Computed values

When hexagonal-diamond Ge in P63/mmc is calculated with GFN1-xTB (tight binding), the lowest Γ-point phonon frequency excluding acoustic modes (imaginary reported as negative) is 48.40 cm⁻¹.